crystal  symmetry  case  theory  result
kesterite Ag$_{2}$SnTe$_{4}$Zn  -  -  phonons at Γ and the response to a field (r2SCAN)  ε$_{static}$ as supplied to AMSET 13.5; effective POP energy 19 meV
orthorhombic AsInSeZn  Pmn2$_{1}$, #31  temperature: 600, bands: hse06, carriers: holes, doping: 19  phonons at Γ and the response to a field (r2SCAN+rVV10)  ε$_{static}$ as supplied to AMSET 12.2; effective POP energy 28 meV
rhombohedral Gd$_{6}$O$_{12}$Te  R-3, #148  -  r2SCAN meta-GGA  crystallographic density D$_{x}$ 7.78 g/cm³; formation energy ΔE$_{cp}$ relative to the most competing phases -42 meV/atom; cohesive energy 6.47 eV atom⁻¹
monoclinic CoLi$_{4}$O$_{6}$Sb  C2, #5  -  r2SCAN+U+rVV10  enthalpy of formation -2.0 eV atom⁻¹
trigonal Mo$_{2}$Se$_{3}$Te  P3m1, #156  -  rev-vdW-DF2  magnetic moment per atom 0.0 μ_B/atom
trigonal NTa$_{2}$  P-3m1, #164  (01-11) slab  r2SCAN meta-GGA  surface energy γ 2.0 J/m^2
NaGa4  I4/mmm  -  r2SCAN, with independent particles  Im(ñ) of the film at 193 nm 2.17; index of refraction of the film at 193 nm 0.39
orthorhombic Ga$_{2}$GeMgN$_{4}$  Pmn2$_{1}$, #31  (1 0 0) slab  r2SCAN meta-GGA  surface energy γ 1.9 J/m^2
monoclinic Ge$_{2}$S$_{3}$  C2/m, #12  -  r2SCAN+rVV10  atomic volume 26 Å3/atom
SrSiTeO₆  No. 149  -  HSE06 with spin-orbit coupling  calculated E$_{gap}$ 5.4 eV
triclinic AlNiO$_{8}$W$_{2}$  P1, #1  -  Boltzmann equation in r2SCAN+U  proportion of κ$_{lat}$ due to intermode phonon tunnelling at 300 K (Boltzmann transport, r²SCAN+U) 5.14 %; mean phonon Γ/ω (r2SCAN+U, 300 K) 1.4 %
cubic Cr$_{4}$Se$_{8}$Sn  F-43m, #216  -  r2SCAN meta-GGA  shear modulus G 24 GPa; Young's modulus E 62 GPa